Computed values

formula & space group & case & functional & result \\
\hline
lead titanium oxide PbTi₃O₇ & R3̄ & (0001) slab & r²SCAN & surface energy 0.15 J/m2 \\
CoRuSiP & Pmn2₁ & - & a learned potential, on a structure that the potential relaxed and DFT didn't & volume by a learned potential, on a structure that it relaxed and DFT didn't 12.35 Å³ per atom; formation energy by a learned potential, on a structure that it relaxed and DFT didn't -0.592 eV per atom; energy above rivals by a learned potential, on a structure that it relaxed and DFT didn't 32 meV per atom \\
tin niobium oxide SnNb₃O₆ & P6₃ & neutral O monovacancy, O-rich conditions & r²SCAN & defect formation energy 5.14 eV \\
AgMnAsO₄ & Pnma & - & r²SCAN+U+rVV10 & bulk modulus 108 GPa \\
PtCu intermetallic & P6̄m2 & (202̄1) slab & r²SCAN & surface energy 1.83 J/m2 \\
zirconium(II) fluoride & P6₃/mmc & - & HSE06+D3 & calculated band gap 2.45 eV \\
barium silver gallium oxide Ba₂AgGaO₄ & P4/mmm & (102) slab & r²SCAN & surface energy 0.82 J/m2 \\
FrRb₁₁(OCN)₁₂ & C2 & - & r²SCANh & volume 18.5 Å³/atom \\
HfMoSi & Pnma & - & r²SCAN & shear modulus 113 GPa; Young's modulus 285 GPa \\
Sr3Ge4 & Cmcm & - & r²SCAN & net moment 0.00 μB/atom \\
titanium gallium germanide Ti₄GaGe & P6̄ & - & r²SCAN & net moment 0.00 μB/atom \\
Sb₄Se₃ & R3̄m & - & r²SCAN+D4 & volume 28.7 Å³/atom \\